According to DFT-r2SCAN, ordered Mg0.5Cd0.5Te in No. 26 has a cell volume per atom of 34.5 Å³ per atom.
At the DFT-HSE06 level, K4SiGeAs4 in No. 23 shows a cell volume per atom of 30.5 Å³ per atom.
At the DFT-PBEsol level, Ba6ZrO8 in Fm-3m shows a cell volume per atom of 20.3 Å³ per atom.
At the DFT-PBEsol level, ordered Ta0.5Nb0.5W5 in No. 2 shows a cell volume per atom of 15.9 Å³ per atom.